At the r²SCAN level, GdMo2Al4 [I4/mmm] shows an elastic constant (C11) of 249 GPa, an elastic constant (C12) of 98.5 GPa, an elastic constant (C13) of 60.3 GPa, an elastic constant (C33) of 307 GPa, an elastic constant (C44) of 77.1 GPa and an elastic constant (C66) of 112 GPa.

According to r²SCAN, Sc$_4$IrPt$_2$ [R$\bar{3}$m] has an elastic constant (C11) of 203 GPa, an elastic constant (C12) of 91.1 GPa, an elastic constant (C13) of 92.2 GPa, an elastic constant (C33) of 179 GPa, an elastic constant (C44) of 68.2 GPa and an elastic constant (C14) of 14.0 GPa.

According to r2SCAN+rVV10, RbK2Bi [Fm-3m] has an electron density of states mass of 0.11 m_e, an effective density of conduction states at 300 K of 9.6e+17 per cm³, a distance to the next conduction band of 2.02 eV, a hole mass of 2.4 m_e, a hole density of states mass of 7.2 m_e and an effective density of valence states at 300 K of 4.8e+20 per cm³.

At the r²SCAN level, LiUTiS4 [Imma] shows a plasma frequency of 0.78 eV, a rms Fermi velocity of 1.02 ×10⁵ m/s, a resistivity times mean free path of 95.9 ×10⁻¹⁶ Ω m², a lowest plasma frequency of 0.60 eV, a highest plasma frequency of 0.89 eV and a resistivity times mean free path along best axis of 79.7 ×10⁻¹⁶ Ω m².

At the HSE06 level, Y$_3$Mg$_2$VS$_8$ [R$\bar{3}$m] shows a calculated band gap of 2.18 eV.

At the r2SCAN shifted to the HSE06 gap level, gallium niobate (GaNbO$_4$) [I4$_1$md] shows a refractive index at 589 nm (across c) of 2.24 and a refractive index at 589 nm (along c) of 2.34.

According to r2SCAN+U shifted to the HSE06 gap, Cs$_2$Cu$_3$VF$_{12}$ [C2/m] has a refractive index at long wavelengths of 1.58, an electronic permittivity of 2.49, a refractive index at 589 nm of 1.61, a birefringence at long wavelengths of 0.046, a birefringence at 589 nm of 0.050 and a Abbe number of 23.

According to r²SCAN, LAMOX (La$_2$Mo$_2$O$_9$) [P1] has a volume of 14.4 Å³/atom.

At the r2SCAN+rVV10 level, Hg$_3$Bi$_4$Sb$_2$ [P$\bar{1}$] (remark: metallic, and in good metals electrons carry most of the heat) shows a bulk over shear modulus of 2.51, a longitudinal sound speed of 1.98 km/s, a transverse sound speed of 1.01 km/s, a mean sound speed of 1.13 km/s, a Debye temperature of 108 K and a minimum lattice thermal conductivity of 0.23 W/(m K).

At the r2SCAN+rVV10 level, TlMgNpBr6 [P-31c] shows a sizes of spin moments (with spin-orbit coupling, Np) of 3.63 μB and a net spin moment (with spin-orbit coupling) of 3.88 μB per formula unit.

According to r2SCAN shifted to the HSE06 gap+SOC, BiGa$_2$AlS$_6$ [C2/c] has a refractive index at 589 nm (along b) of 2.97, a refractive index at 589 nm (at 41° from a) of 3.01 and a refractive index at 589 nm (at 20° from c) of 3.34.

According to r2SCAN+rVV10, CsCrP$_2$Se$_3$S$_4$ [C2] has a mean Bader charge (Cs) of 0.84 e, a mean Bader charge (Cr) of 1.37 e, a mean Bader charge (P) of 1.13 e, a mean Bader charge (Se) of -0.41 e and a mean Bader charge (S) of -0.81 e.